LAK predicts that F_O (next to 1 Nb and 2 V) in orthorhombic VNbO4 (space group Imm2, orthorhombic) (25% F-doped) (remark: doubtful: the average over energy may be far from the value at the Fermi level itself, and can even change the other way) has a density of states within about 0.4 eV of the Fermi level of 0.094 states/eV per atom and a spin polarisation near the Fermi level of 52.80 %.
LDA gives Nb_Ti in delta-titanium(III) nitride (1/16 substitution) a density of states within about 0.4 eV of the Fermi level of 0.409 states/eV per atom.
r2SCAN predicts that Vac_Se^0 in monoclinic Cd3SeTe2 (space group C2, monoclinic) (calculated in a cell of 24 atoms) (remark: doubtful: the average over energy may be far from the value at the Fermi level itself, and can even change the other way) has a density of states within about 0.4 eV of the Fermi level of 0.003 states/eV per atom.
PBEsol predicts that Sc_Ti (11-fold site) in hexagonal titanium (space group P6/mmm, hexagonal) (5.56% Sc-doped) has a density of states within about 0.4 eV of the Fermi level of 1.152 states/eV per atom.
PBE gives a 2D sheet of Hf2VSe6 a density of states within about 0.4 eV of the Fermi level of 0.434 states/eV per atom, a spin polarisation near the Fermi level of 74.67 % and a largest spin moment on one atom of 1.208 μB.
PBE gives a neutral Te-on-S antisite in a sheet of Ge2TeSSe2 (36-atom cell) a density of states within about 0.4 eV of the Fermi level of 0.414 states/eV per atom.
PBEsol gives P_O (site 2 of 3) in orthorhombic RhIr3O8 (space group Cmmm, orthorhombic) (1/16 substitution) a density of states within about 0.4 eV of the Fermi level of 0.472 states/eV per atom.
PBE predicts that orthorhombic WCuAl4 (space group Cmme, orthorhombic) has a density of states within about 0.4 eV of the Fermi level of 0.441 states/eV per atom.